Computed values

Li2TaNbO6 (lithium tantalum niobium oxide) (No. 146), under biaxial strain of +4.5% in the (0001) plane by PBE => ε_⊥ (normal to the (0001) plane) -0.642 %
Hf5CuSn3 intermetallic (No. 193), under biaxial strain of +2% in the (0001) plane by PBEsol => ε_⊥ (normal to the (0001) plane) -1.015 %
CuPt-ordered In2PAs, under biaxial strain of +2% in the (0001) plane by PBEsol => ε_⊥ (normal to the (0001) plane) -1.208 %
AlGaAsSb (No. 156), under biaxial strain of -2% in the (0001) plane by LDA => ε_⊥ (normal to the (0001) plane) 0.905 %
SrMn2As2 (strontium manganese arsenide) (No. 164), under biaxial strain of -1% in the (0001) plane by PBEsol (remark: not the ground state) => ε_⊥ (normal to the (0001) plane) 0.672 %
Mn2SbPb (No. 187), under biaxial strain of +1% in the (0001) plane by PBE => ε_⊥ (normal to the (0001) plane) -0.731 %
VN (vanadium nitride) (No. 194), under biaxial strain of +0.5% in the (0001) plane by PBE => ε_⊥ (normal to the (0001) plane) -0.185 %
Bi2MnFeO6 (bismuth manganese iron oxide) (No. 146), under biaxial strain of +1.5% in the (0001) plane by PBEsol => ε_⊥ (normal to the (0001) plane) -1.923 %
YAlO3 (yttrium aluminum oxide) (No. 148), under biaxial strain of +1.5% in the (0001) plane by PBEsol => ε_⊥ (normal to the (0001) plane) -1.097 %
InAl3O6 (indium aluminum oxide) (No. 146), under biaxial strain of -1% in the (0001) plane by PBEsol => ε_⊥ (normal to the (0001) plane) 0.638 %
InGa3Te4 (indium gallium telluride) (No. 156), under biaxial strain of +3% in the (0001) plane by PBE+D3(BJ) => ε_⊥ (normal to the (0001) plane) -1.808 %
WSnSe4 (tungsten tin selenide) (No. 187), under biaxial strain of +1.2% in the (0001) plane by rev-vdW-DF2 => ε_⊥ (normal to the (0001) plane) -1.364 %